Ca2Pd2Cu (space group Immm, #71) by PBEsol → elastic Debye temperature θ_D 279.1 K
LaYMg4Cd2 (space group P4/mmm, #123) by r²SCAN → elastic Debye temperature θ_D 278.5 K